Calculated properties

According to r2SCAN+U, CrTaNbO6 (space group P42nm) has an ab-plane hole mass of 1.4 m₀.
According to r2SCAN+rVV10, ScUCl6 (space group C2/m) has an energy above the convex hull of 89 meV per atom, a cohesive energy (E_coh) of 4.61 eV atom⁻¹, a theoretical density of 3.73 g/cc and a heat of formation with spin-orbit effects included of -2.324 eV atom⁻¹.
At the r2SCAN meta-GGA level, Sc2Ni (space group C2/m) shows a magnetic moment on the nickel atom of 0.05 μB.
According to r2SCAN+rVV10, CoAu2(CN)8·8H2O (space group P-1) has a conduction-band effective mass along the [101] axis of 9.1 m₀.
At the r2SCAN+U level, Mg2NiO3 (space group C2/m) shows an average Bader volume of Mg of 4.4 Å3, an average Bader volume of Ni of 8.6 Å3 and an average Bader volume of O of 12.6 Å3.
According to r2SCAN meta-GGA, CaNiGa5 (space group P4/mmm) has a shortest Ni–Ga bond length of 2.48 Å, a dNN(Ga–Ga) of 2.60 Å and a shortest Ca–Ga bond length of 2.96 Å.
At the r2SCAN+rVV10 shifted to the HSE06 gap level, Cs5AsS4Cl2 (space group Amm2) shows a refractive index na at 589 nm of 1.83, an index of refraction for b-polarized light (589 nm) of 1.82 and a n (E ∥ c, λ = 589 nm) of 1.82.
At the r2SCAN+rVV10 level, K2PdBr4F2 (space group C2/m) shows a b-axis hole mass mh,b of 0.68 m₀, an effective mass of holes in the c direction of 0.81 m₀ and a mh* normal to the bc plane of 8.2 m₀.